Simulation summary

rev-vdW-DF2 gives an ordered monolayer of the thiol C18H38S (R-SH → RS* + ½ H2, R = octadecyl) on bare W(110) (4.04 molecules per nm², 2 per cell) (remark: not checked against measurements) an energy of reaction per attached molecule starting from the unfunctionalised substrate and the gas (negative if downhill) of -3.84 eV, an area-normalised energy of reaction between the uncoated substrate and the vapour (negative when exothermic) of -15.5 eV/nm² and a work function of the bare surface of 5.09 eV. DFT-HSE06 gives lanthanum replacing hafnium complexed with titanium replacing hafnium in ordered Hf<sub>0.5</sub>Zr<sub>0.5</sub>O<sub>2</sub> in Pc (polar orthorhombic phase, Hf and Zr in alternate (001) planes, charge 0, spin 1/2, about C1 symmetry, nucleus: La with 8 O at 2.21 to 3.00 Å, part of the defect, 4.7 Å from the atom with the most spin) (remark: hardly checked against measurements for such a metal; a lower, rearranged state exists; the isotropic part lacks core polarization) an isotropic HFCC for lanthanum-139 of 22.5 MHz and a b(¹³⁹La) (A∥ = a<sub>iso</sub> + 2b) of 10.6 MHz. harmonic transition-state theory on optB88-vdW//rev-vdW-DF2 gives the reaction Ti(N(CH3)2)3(Cp)* → Ti(CH3NCH2)(N(CH3)2)2(Cp)* + H* on Si-terminated C54-TiSi2(111) precovered with 8.8 Cl per nm² (1.82 nm² cell) (remark: the same calculation in rev-vdW-DF2 missed its lab check on clean surfaces' barriers; the surface itself rearranges; counts from the reactant's rearranged layer; may include a further rebuilding of the surface; any barrier to entering the layer is left out; only an estimate, as no saddle converged; may be too fast, as any rise to the separated fragments isn't counted) a log10 of the unblocked reaction probability per gas-surface encounter at 300 °C (no blocking by the layer) of -1.0. r²SCAN molecular dynamics predicts that the N knock-on in Si<sub>2</sub>N<sub>2</sub>O (sinoite structure, axes c < b < a, bonded to 3 Si, 200-atom cell at 0 K, kicked about 3° off [010], 26° from pointing at a bonded neighbour, on a line that passes 0.6 Å from the N atom 2.8 Å ahead) (remark: not checked against measurements) has a total formation energy of the relaxed defects left by a recoil of 27.1 eV of 7.34 eV and a total formation energy of the relaxed defects left by a recoil of 29.7 eV of 7.34 eV. r²SCAN+rVV10 gives polar orthorhombic (Pca21) ZrO2 with Tm on 6.25% of the cation sites and compensating vacancies on 1.56% of the O sites (stress-free, one quasi-random Zr30Tm2O63 cell) a volume/cation of 34.20 Å3 and an average polar anion displacement relative to the fluorite structure of 0.270 Å. binary-encounter-Bethe (BEB) theory on G0W0 levels//ωB97X-D3(BJ) gives gaseous POF3 (name: phosphoryl fluoride) (remark: not checked against measurements) an electron-impact TICS at 15 eV of 0.123 Å², an electron-impact TICS at 20 eV of 0.837 Å², an electron-impact TICS at 30 eV of 2.93 Å², an electron-impact TICS at 50 eV of 5.36 Å², an electron-impact TICS at 70 eV of 6.41 Å² and an electron-impact TICS at 100 eV of 6.91 Å². DLPNO-CCSD(T)/CBS//B3LYP-D4 plus ωB97M-V/SMD solvation with no outer waters predicts that the complexation of aqueous [NbO(C<sub>2</sub>H<sub>4</sub>NO<sub>2</sub>)(OH)<sub>2</sub>(H<sub>2</sub>O)] by C<sub>2</sub>H<sub>5</sub>NO<sub>2</sub> to form [NbO(C<sub>2</sub>H<sub>4</sub>NO<sub>2</sub>)(C<sub>2</sub>H<sub>5</sub>NO<sub>2</sub>)(OH)<sub>2</sub>] with loss of H<sub>2</sub>O (ligand, in any protonation state: glycinate) (remark: not checked against measurements, and ωB97M-V/SMD's mean absolute error on binding constants is 9.3 log units) has a decadic logarithm of K<sub>eq</sub> at 25 °C of 1.4. optB88-vdW//rev-vdW-DF2 gives the reaction Rh(acac)(CO)* → Rh(CO)* + acac* on Rh(100) (acac: acetylacetonate) (remark: the same calculation in rev-vdW-DF2 missed its lab check) a forward activation barrier from the adsorbed reactant of 0.84 eV. DFT (LDA) gives perovskite SrZrO<sub>3</sub>:Al,F (1 Al_Zr + 1 F_O per 8 f.u.) (lowest arrangement found, stress-free, space group P1, pseudocubic axes a ≤ b ≤ c) (remark: the same calculation in PBEsol on the r2SCAN+rVV10 structure missed its lab check) an optical dielectric constant along the a axis of 4.50, a relative permittivity at optical frequencies for E ∥ b of 4.51 and a cc component of the high-frequency dielectric tensor ε<sub>∞</sub> of 4.45. r²SCAN+rVV10 predicts that the reaction Si-Si + HCl → Si-Cl + H-Si of one molecule with one Si-Si bond in hydrogenated amorphous silicon (a-Si:H) containing 10% hydrogen (H<sub>12</sub>Si<sub>108</sub> supercell) (at one 2.29 Å bond picked as typical, with the attacked Si bonded to 1 H and 3 Si, and the leaving Si to 4 Si at angles of 103°, 113° and 123° to the bond) (remark: barely checked against measurements; a learned potential made the glass; probably about 0.2 eV too low, to judge by coupled cluster on molecules; the attacked bond doesn't fully break) has a transition-state energy above the molecule's lowest state beside the bond of 0.18 eV. PBEsol ΔSCF on HSE06 geometries predicts that an O atom (bonded to 1 S at 1.51 Å and 2 Hf at 2.27 to 2.35 Å; bonded to the added S; 1.5 Å into the amorphous HfO2 from the interface) at an O vacancy with added S (charge +6; 2.2 Å into the amorphous HfO2 from the interface) in a stack of amorphous HfO2 on amorphous In2O3 (remark: atoms' shifts narrowly missed their lab check; one small model of the interface; includes a wider rearrangement of the stack) has a change in the same atom's O 1s binding energy on introducing the defect of 3.59 eV, an initial-state term of ΔE<sub>B</sub>(O 1s) relative to the same atom in the defect-free model of 3.05 eV and a ΔE<sub>B</sub>^final(O 1s), screening term only, vs. the same atom without the defect of 0.54 eV. r²SCAN with semicore states gives a Zn atom (bonded to 4 O at 1.95 to 2.05 Å) in a-In–Ga–Zn–O with cation ratio In:Ga:Zn = 2:1:3 (defect-free, quenched sample 3) (remark: such values missed their lab check; a learned potential made the glass) a ⁶⁷Zn quadrupole coupling C_Q (eQV_zz/h) of -18.5 MHz.